Within r²SCAN+rVV10, the band of the Si-O stretch of OH bonded to Si (mixed with the motion of the slab's own bonds; 2 modes per cell) at the reacting site before the step O-H* + HfCl4 → O-HfCl3* + HCl on α-cristobalite SiO2(101) with a trimethylsiloxy grafting density of 2.4 nm⁻² and 2.4 OH groups per nm² (computational cell 1.6 nm² in area) (remark: not checked against measurements; one of several forms of this termination) is found to have an absolute IR intensity A per cell (E-field perpendicular to the surface) of 33 km/mol.